Computed values

Ca₂Mg₁₇ (space group R3̄m) / DFT-r2SCAN / absorption cross section per unit volume of a small sphere in water from 400 to 700 nm: 8.9 μm²/μm³ / absorption cross section per unit volume of a small sphere in water from 700 to 1350 nm: 2.3 μm²/μm³
Rb₂InSb₂ (space group C2/m) / r²SCAN+rVV10 / absorption cross section per unit volume of a small sphere in water from 400 to 700 nm: 11 μm²/μm³ / absorption cross section per unit volume of a small sphere in water from 700 to 1350 nm: 3.1 μm²/μm³
HfPdAl₂ (space group Cmcm) / DFT-r2SCAN / absorption cross section per unit volume of a small sphere in water from 400 to 700 nm: 15 μm²/μm³ / absorption cross section per unit volume of a small sphere in water from 700 to 1350 nm: 4.4 μm²/μm³
ThNiAs (space group I41md) / DFT-r2SCAN / absorption cross section per unit volume of a small sphere in water from 400 to 700 nm: 14 μm²/μm³ / absorption cross section per unit volume of a small sphere in water from 700 to 1350 nm: 5.4 μm²/μm³
La₃Pd₂B₂N₃ (space group I4/mmm) / DFT-r2SCAN / absorption cross section per unit volume of a small sphere in water from 400 to 700 nm: 18 μm²/μm³ / absorption cross section per unit volume of a small sphere in water from 700 to 1350 nm: 17 μm²/μm³
Mg₅Rh₄Au (space group P4/mmm) / DFT-r2SCAN / absorption cross section per unit volume of a small sphere in water from 400 to 700 nm: 23 μm²/μm³ / absorption cross section per unit volume of a small sphere in water from 700 to 1350 nm: 5.0 μm²/μm³
Ac2Sc2Ge2C (space group I4/mmm) / DFT-r2SCAN / absorption cross section per unit volume of a small sphere in water from 400 to 700 nm: 17 μm²/μm³ / absorption cross section per unit volume of a small sphere in water from 700 to 1350 nm: 4.4 μm²/μm³
LaPd₂Si (space group Cmcm) / DFT-r2SCAN / absorption cross section per unit volume of a small sphere in water from 400 to 700 nm: 22 μm²/μm³ / absorption cross section per unit volume of a small sphere in water from 700 to 1350 nm: 7.7 μm²/μm³
Zr2VMn3 (space group P63/mmc) / DFT-r2SCAN / absorption cross section per unit volume of a small sphere in water from 400 to 700 nm: 13 μm²/μm³ / absorption cross section per unit volume of a small sphere in water from 700 to 1350 nm: 4.7 μm²/μm³
Mg₂Ag₇Sn₂Sb (space group Cmmm) / DFT-r2SCAN / absorption cross section per unit volume of a small sphere in water from 400 to 700 nm: 17 μm²/μm³ / absorption cross section per unit volume of a small sphere in water from 700 to 1350 nm: 4.5 μm²/μm³
YRh₄Sn (space group F4̄3m) / DFT-r2SCAN / absorption cross section per unit volume of a small sphere in water from 400 to 700 nm: 15 μm²/μm³ / absorption cross section per unit volume of a small sphere in water from 700 to 1350 nm: 3.0 μm²/μm³
Y₈Pt₃Te₄S (space group R3̄m) / r²SCAN+rVV10 / absorption cross section per unit volume of a small sphere in water from 400 to 700 nm: 10 μm²/μm³ / absorption cross section per unit volume of a small sphere in water from 700 to 1350 nm: 15 μm²/μm³